Simulation summary

crystal, space group, case, theory, result
Nb₂W₂S₅Se₃, Cm, "neutral point defect V_Se (site 3 of 3), 24-atom cell", HSEsol+SOC, density of states within about 0.4 eV of the Fermi level 0.336 states/eV per atom
MgLaRhSi₂, F222, -, HSE06, density of states within about 0.4 eV of the Fermi level 0.346 states/eV per atom
Ti₃CN₂, Cmcm, -, PBEsol, density of states within about 0.4 eV of the Fermi level 0.345 states/eV per atom; shear modulus (Hill average) 211.1 GPa; Young's modulus (Hill average) 510.0 GPa; Poisson's ratio (Hill average) 0.208; longitudinal speed of sound in a polycrystal 10.33 km/s; transverse speed of sound in a polycrystal 6.274 km/s
Ti₂Ag, I4/mmm, "point defect Pd_Ag, 1 in 9", PBEsol, density of states within about 0.4 eV of the Fermi level 0.779 states/eV per atom
U3Al2Si3, I4cm, -, PBEsol+SOC, "density of states within about 0.4 eV of the Fermi level 1.802 states/eV per atom; largest orbital moment on one atom, in size 1.347 μB"
NbRh, Pmma, "point defect Cd_Rh (site 1 of 2), 1 in 12", r2SCAN, density of states within about 0.4 eV of the Fermi level 0.827 states/eV per atom
Ti₄C₂AsP, P-6m2, "neutral point defect C_As, 32-atom cell", optPBE-vdW, density of states within about 0.4 eV of the Fermi level 0.547 states/eV per atom
Ti₂Ni₃CuAl₂, P3m1, "point defect Pd_Ni (next to 3 Al, 1 Cu, 3 Ni and 4 Ti), 1 in 12", GAM, density of states within about 0.4 eV of the Fermi level 0.720 states/eV per atom
TiNi7, Fm-3m, "neutral Ni vacancy (next to 10 Ni and 2 Ti), 32-atom cell", HSE06, density of states within about 0.4 eV of the Fermi level 0.266 states/eV per atom; spin polarisation near the Fermi level -33.28 %; net spin moment of the cell 12.28 μB; largest spin moment on one atom 1.201 μB
Au₁₂AgZn₃, P4/mmm, "neutral point defect Zn_Au (site 5 of 5), 32-atom cell", HSE06, density of states within about 0.4 eV of the Fermi level 0.240 states/eV per atom
Rh₃CuAl₄, Pmmm, -, LDA (VWN), density of states within about 0.4 eV of the Fermi level 0.364 states/eV per atom
Ag₃Cu₄, R-3m, "point defect Mg_Ag (next to 12 Ag), 8.33% Mg", r2SCAN+D3(BJ)-ATM, density of states within about 0.4 eV of the Fermi level 0.272 states/eV per atom